Simulation summary

| Formula | Symmetry | Functional | Remark | Enthalpy of formation [eV per atom] |
|---|---|---|---|---|
| SrPbIn2Al2Te8 | P422, No. 89 | GGA-PBEsol | - | -0.55 |
| Ti3MoIn2 | Cmmm, No. 65 | SevenNet-l3i5 (machine-learned potential) | doubtful: it relaxed to a cell whose proportions differ from the given one's by over 8% | -0.16 |